Simulation summary

VRh$_2$Zn (Fm$\bar{3}$m, no. 225)
functional: DFT-r2SCAN
T$_{Curie}$: 131 K
T$_{ord}$ (mean field): 139 K
θ$_{CW}$: 139 K
spin-wave bandwidth: 56 meV

CaIn(BO$_3$)$_2$ (R$\bar{3}$, no. 148)
functional: DFT-r2SCAN
T$_{Curie}$: 87 K
spin-wave bandwidth: 651 meV
spin-wave stiffness: 347 meV Å²
exchange stiffness: 1.2 pJ/m

Sc$_{12}$AgAl$_3$ (P4/mmm, no. 123)
functional: DFT-r2SCAN
T$_{Curie}$: 195 K

CoMnN$_2$ (R3m, no. 160)
functional: DFT-r2SCAN
T$_{Curie}$: 589 K
T$_{ord}$ (mean field): 960 K
θ$_{CW}$: -1460 K
spin-wave bandwidth: 349 meV

La$_8$GaBi$_5$ (I$\bar{4}$, no. 82)
functional: DFT-r2SCAN
T$_{Curie}$: 167 K
T$_{ord}$ (mean field): 241 K
θ$_{CW}$: 241 K
spin-wave bandwidth: 416 meV

EuRh2 (Fd-3m)
functional: r2SCAN+U
T$_{Curie}$: 242 K
T$_{ord}$ (mean field): 264 K
θ$_{CW}$: 264 K

Ba$_3$YSn$_2$O$_9$ (P$\bar{3}$m1, no. 164)
functional: DFT-r2SCAN
T$_{Curie}$: 60 K

LaHg2 (P6/mmm)
functional: DFT-r2SCAN
T$_{Curie}$: 58 K

EuPt4In (F-43m)
functional: r2SCAN+U
T$_{Curie}$: 39 K
T$_{ord}$ (mean field): 42 K
θ$_{CW}$: 42 K
spin-wave bandwidth: 3.9 meV

Cs$_2$KZnF$_6$ (Fm$\bar{3}$m, no. 225)
functional: DFT-r2SCAN
T$_{Curie}$: 46 K
T$_{ord}$ (mean field): 55 K
θ$_{CW}$: 55 K
spin-wave bandwidth: 53 meV
spin-wave stiffness: 345 meV Å²
exchange stiffness: 0.76 pJ/m

CuV$_2$Te$_4$ (Pm, no. 6)
functional: DFT-r2SCAN
T$_{Curie}$: 317 K

TiVMn$_2$ (P4/mmm, no. 123)
functional: DFT-r2SCAN
T$_{Curie}$: 1950 K
T$_{ord}$ (mean field): 2760 K
θ$_{CW}$: -3230 K
spin-wave bandwidth: 1230 meV
spin-wave stiffness: 5170 meV Å²
exchange stiffness: 38 pJ/m